We ran DFT-r2SCAN on Se on O's site in monoclinic HfO2 (space group P21/c) (threefold O site, neutral, Se relaxed off the site) and found that its distance from Se to Hf (the nearest Hf among the neighbors of Se and of its starting site) is 2.44 Å, its stretching force constant between Se and Hf (the nearest Hf among the neighbors of Se and of its starting site) is 12.3 eV/Å², its distance from Se to Hf (the 2nd nearest Hf among the neighbors of Se and of its starting site) is 2.44 Å, its stretching force constant between Se and Hf (the 2nd nearest Hf among the neighbors of Se and of its starting site) is 13.2 eV/Å², its distance from Se to Hf (the 3rd nearest Hf among the neighbors of Se and of its starting site) is 2.64 Å and its stretching force constant between Se and Hf (the 3rd nearest Hf among the neighbors of Se and of its starting site) is 5.2 eV/Å².